Calculated properties

dissociation of BH₂N(C(CH₃)(NCH₃))(CH₃)* into BHN(C(CH₃)(NCH₃))(CH₃)* and H* on Rh(111) by optB88-vdW//rev-vdW-DF2 (remark: the same calculation in rev-vdW-DF2 missed its lab check; a lower, chelated state may have been missed) → activation barrier from the adsorbed reactant 0.03 eV
bare Al(111), F atom (in F4Mo; bonded to Mo) of reacted MoF6 (split into F4Mo (on Al) and 2 × F (on Al)), coverage 0.91 per nm² by PBEsol ΔSCF on r2SCAN+rVV10 geometries (remark: not checked against measurements; other products may be lower) → core-level F 1s binding-energy shift (relative to F bonded to Mo in gaseous MoF6, after adding the adsorbate-free surface's work function) -5.15 eV
Ru (ruthenium) (No. 194), (0001) cleavage through a layer of interstitial H, Γ_H = 3.95 nm⁻² (1 per 4 primitive 2D cells), cell charge q = 0, cleavage between atomic planes spaced by 2.13 Å, pre-cleavage state with H in the host by r²SCAN (remark: estimated from the stress that remains) → expansion normal to the sheet 0.02 Å
bare (111)-oriented iridium surface, C atom (bonded to H, 2 C and Hf) of intact adsorbed HfCp(NMe2)3, adsorbed at a surface density of 0.98 × 10¹⁴ per cm² by RPBE ΔSCF on r2SCAN+rVV10 geometries (remark: not checked against measurements; partly dissociated, with a bond stretched by over 18%) → core-level C 1s binding-energy shift (relative to C bonded to H, 2 C and Hf in gaseous HfCp(NMe2)3, after adding the adsorbate-free surface's work function) -0.84 eV